DFT results

Compound & Symmetry & Case & Functional & Remark & ω_max(Γ) [cm^-1] \\
\hline
Sc4In3N7 & R3m & - & GGA-PBEsol & without LO-TO splitting & 624 \\
Ca1 Cl1 I1 & C2/m, monoclinic & -3% uniaxial strain along [001] & SevenNet-l3i5+D3(BJ) (machine-learned potential) & without LO-TO splitting & 236 \\
Al2 Se4 Zn1 & P4̄2m, tetragonal & -0.75% uniaxial strain along [110] & r²SCAN & without LO-TO splitting & 411 \\
Bi2 Ge1 Mg1 & I4̄2d, tetragonal & - & GGA-PBEsol & without LO-TO splitting & 227 \\
Cd1 Cs1 F6 Y1 & P312, trigonal & on the lattice of RbCdYF6 & GGA-PBEsol & without LO-TO splitting & 458 \\
Hf2 N2 S1 & P3̄m1, trigonal & - & GGA-PBEsol & without LO-TO splitting & 627 \\
PdSnSe4 & C2/m & - & r²SCAN+D3(BJ) & without LO-TO splitting & 250 \\
Hf1 In1 Ir2 & Fm3̄m, cubic & - & PET-OMAD-S (machine-learned potential) & without LO-TO splitting & 172 \\
Se1 Ta2 & P4/nmm, tetragonal & +2.4% uniaxial strain along [100] & HSE06+D3(BJ) & without LO-TO splitting & 232 \\
C1 Ni6 Zn2 & Fm3̄m, cubic & - & PET-OMat-S (machine-learned potential) & without LO-TO splitting & 657 \\
Ge1 La4 O4 Pb3 & I4mm, tetragonal & on the lattice of La4SnPb3O4 & GGA-PBEsol & without LO-TO splitting & 494 \\
Hf1 O8 Zn6 & Fm3̄m, cubic & - & HSE & without LO-TO splitting & 665 \\